Computed values

We ran r2SCAN+SOC on electrons in the conduction band of tetragonal BiMgO₂F in P4mm and found that its Seebeck coefficient (1e+18 cm⁻³ doping, 600 K) is -492 μV K⁻¹, its Seebeck coefficient (1e+19 cm⁻³ doping, 600 K) is -295 μV K⁻¹ and its Seebeck coefficient (1e+20 cm⁻³ doping, 600 K) is -116 μV K⁻¹.